Q: What does HSE06 give for a (10-11) slab of Pt₂B [P6₃/mmc] (7.3 Å slab)?
A: The computed bandgap energy is 0.00 eV.

Task: estimate the HSE06 result for InAl2N3 [Imm2].
Answer: computed bandgap energy 2.98 eV

Q: What does HSE06 give for a (100) slab of Zr₂NiCu [P2₁/m] (9.9 Å slab)?
A: The computed bandgap energy is 0.00 eV.

Q: What does HSE06+D3 give for a 2D slab of Mg₂Al₂S₂Se₃ [P-3m1] (2-layer stack)?
A: The computed bandgap energy is 2.47 eV.

Q: What does HSE12s give for PdAg2GaF6 [P-1]?
A: The computed bandgap energy is 0.00 eV.

Task: estimate the HISS result for Ti₄NO [I4₁md].
Answer: computed bandgap energy 0.00 eV

Task: estimate the HISS result for SrReSi [P4/nmm].
Answer: computed bandgap energy 0.00 eV

Task: estimate the GW (G₀W₀@r2SCAN) result for IrRhP₄ [Pc].
Answer: computed bandgap energy 1.12 eV

Q: What does RS-DDH give for Ba₂CaO₃ [Immm]?
A: The computed bandgap energy is 4.10 eV.

Q: What does HSE06 give for a (101) slab of SrGaAlS₄ [P4/nbm] (9.2 Å slab)?
A: The computed bandgap energy is 3.58 eV.

Q: What does HSE06 give for the (110) surface of Y3Zn2Si4 [C2/m] (11.3 Å film)?
A: The computed bandgap energy is 0.00 eV.

Task: estimate the HSE06 result for the (001) surface of Pt2NiCu3 [I41/amd] (22.0 Å film).
Answer: computed bandgap energy 0.00 eV